Computed values

Task: estimate the HSE06 result for an O vacancy near the interface of SiO2 on 4H-SiC(1-100) (1.2 Å into the amorphous SiO2 from interface 2, at a site bonded to 2 Si) (remark: one site in one model; the defect moves or rebonds away from this site; this method missed its lab check).
Answer: isotropic C1̄3 HFC of the atom with the most spin, q = -1 96.2 MHz